- plutonium hexaboride [#221]: DFT-PBE largest site-resolved magnetic moment 5.00 μ_B, magnetisation μ0M 0.00 T, absolute spin polarisation at the Fermi level 0.0 %, energy gain of the FM state over the most stable alternative spin configuration -98 meV per magnetic atom
- W2Mn3B5 [#63]: DFT-r2SCAN cohesion energy 6.08 eV/atom, N(EF) 0.236 per eV per atom